T′-La2CuO4, Re-for-Cu substitution (Re_{Cu}), substituted fraction x = 1/5 by r2SCAN meta-GGA (remark: doubtful: the run may have ended in a false, metastable or unconverged electronic or spin state) → substitution energy -0.48 eV
B1 HfC, Re-for-Hf substitution (Re_{Hf}), substituted fraction x = 1/16 by r2SCAN+SOC → substitution energy 3.59 eV
Cu2C3S3 (P-1), Al substituting for C (site 1 of 3), 1 in 12 by GGA-PBEsol → substitution energy 0.48 eV
FeAl (Pm-3m), Nb substituting for Fe, 1 in 16 by DFT-LDA (remark: doubtful: it includes the strain energy of another functional's geometry) → substitution energy 3.87 eV
Sr2ZnSi2O7 (P-421m), Sb substituting for Zn, 1 in 4 by r2SCAN meta-GGA (remark: doubtful: two programs disagree under PBEsol) → substitution energy 4.49 eV
YB4 (P4/mbm), Ca-for-Y substitution (Ca_{Y}), substituted fraction x = 1/8 by GGA-PBEsol → substitution energy 1.07 eV
In3Ga2N5 (I-4m2), P-for-N substitution (P_{N}) (next to 4 Ga), substituted fraction x = 1/25 by r2SCAN meta-GGA → substitution energy 1.10 eV
Y3Pt2Au3 (P31m), Zr-for-Y substitution (Zr_{Y}), substituted fraction x = 1/9 by HSE06 hybrid DFT → substitution energy 0.75 eV
CsBC4N4 (C2/c), Cd-for-B substitution (Cd_{B}), substituted fraction x = 1/4 by AM05 (remark: doubtful: it includes the strain energy of another functional's geometry) → substitution energy 5.18 eV
Fe3PdNi4 (Pmma), Ru substituting for Fe (site 3 of 3), 1 in 12 by GGA-PBEsol → substitution energy 0.75 eV
Ba4SrAu (P21/m), Ga substituting for Au, 1 in 4 by PET-OMat-S (machine-learned potential) → substitution energy 0.88 eV
KGeCl3 (P21/m), In-for-Ge substitution (In_{Ge}), substituted fraction x = 1/6 by r2SCAN meta-GGA → substitution energy -0.05 eV